optB88-vdW//rev-vdW-DF2 gives the reaction Si2H6* → SiH3SiH2* + H* on Si-terminated MnP-type RhSi(011) (axes b < a < c) precovered with 4.4 PF3 per nm² (1.58 nm² cell) (remark: the same calculation in rev-vdW-DF2 missed its lab check on clean surfaces' barriers; any barrier to entering the layer is left out) an energy of the activated complex relative to the reactant in the gas phase of -0.21 eV. r2SCAN meta-GGA gives O migration by the interstitial mechanism in Nb2N [P-31m] (remark: not checked against measurements) an activation energy for migration in the (001) plane neglecting zero-point energy of 1.73 eV and a ZPE-corrected diffusion barrier in the (001) plane of 1.70 eV. HSE06 on r²SCAN+rVV10 geometries gives Lu-doped tetragonal (P42/nmc) ZrO2 with Lu on 6.25% of cation sites and compensating vacancies on 1.56% of O sites (in-plane cell vectors of the polar phase's (111) plane scaled by 0% biaxial strain, own orientation of lowest energy, one special quasi-random Zr30Lu2O63 cell) (remark: the same calculation in r2SCAN+rVV10 missed its lab check) an energy referenced to the polar Pca21 film of 10.3 meV per formula unit. HSE06 ΔSCF on r²SCAN+rVV10 geometries predicts that a surface O atom (bonded to 2 Zr, and to Mo of the adsorbate; 0.1 Å above the adsorbate-free surface's top heavy atom) beside intact adsorbed MoOCl4 on bare (-111) surface of monoclinic ZrO2 (adsorbate coverage of 0.75 per nm²) (remark: its lab check passed, but had no case like this; partly dissociated, with a bond stretched by over 18%) has a binding energy Eb of the oxygen 1s level with respect to the vacuum level of the surface without adsorbates (calibrated to one measured line) of 536.05 eV and an O 1s binding energy shift relative to the substrate peak of 0.88 eV. r²SCAN+rVV10 predicts that the etch step *Ta + *OH + HI(g) → *Ta-I + H2O(g) (HI turning OH into H2O) on amorphous Ta2O5 surface with a coverage of 4.7 OH/nm² (before the step the site Ta has bonds to O of 1.86, 1.90, 1.93, 1.97, 2.16 and 2.17 Å, 1.27 nm² slab cell) (remark: one patch of a glass that a learned potential made; the saddle covers only a later part of the step; the surface is metastable, as it has a lower form) has a Δμz per cell (TS − initial surface, z pointing out of the surface) of -0.59 e Å. r2SCAN meta-GGA predicts that vacancy-mediated migration of Zr in TaN [P-62m, #189] (Ta sublattice, paired with V_Ta, rich limits at the elemental references or the onset of spontaneous vacancy formation, other compounds not considered) (remark: this method missed its lab check; may not be converged with the cell's size; diffusion in real samples may be far faster) has an activation energy of diffusion with equilibrium vacancies, Ta-rich of 6.56 eV and an activation energy of diffusion with equilibrium vacancies, N-rich of 3.86 eV. RPBE//rev-vdW-DF2 predicts that the reaction 1/2 [CoCl2]2(g) + 2 SiH(CH3)3(g) → Co(s) + 2 SiCl(CH3)3(g) + H2(g) (remark: this method missed its lab check, putting depositions too far uphill) has a reaction energy without zero-point or thermal corrections of -2.19 eV, a reaction free energy at 200 °C with each gas at 1 bar of -2.24 eV, a reaction free energy at 300 °C with each gas at 1 bar of -2.25 eV and a reaction free energy at 400 °C with each gas at 1 bar of -2.25 eV. r2SCAN meta-GGA gives an excess Au atom in non-crystalline Si3N4 (total cell charge +1, mean over cells of the lowest-energy site) (remark: this method missed its lab check; a learned potential made the glass; the guest binds to a flaw of the glass in some cells) a shortest interatomic distance from Au of 2.04 Å.